Calculated properties

r2SCAN gives orthorhombic LuZn2Ga (Cmcm, orthorhombic) an E_f of -0.46 eV per atom. PBEsol predicts that monoclinic In5GaN5As (Cm, monoclinic) has a cell volume per atom of 16.4 Å³/atom. PBEsol+DMFT predicts that rhombohedral CdLa2MnO6 (R3, rhombohedral) (R3 atomic arrangement with 57% mixed pairs) has a max. long-lived d moment (PM state) of 2.972 Bohr magnetons and a max. d-shell μ_inst of 3.171 Bohr magnetons. r2SCAN gives trigonal Pb3Mn5S8 (P3m1, trigonal) (remark: not the ground state) a ρ_calc of 4.549 g/cm3, an average nearest-neighbour interatomic distance of 2.521 angstrom, a cell length a of 4.065 angstrom, a c-axis lattice parameter of 29.41 angstrom and a ⟨d_NN⟩ (Mn site, 4-fold coordination) of 2.448 angstrom.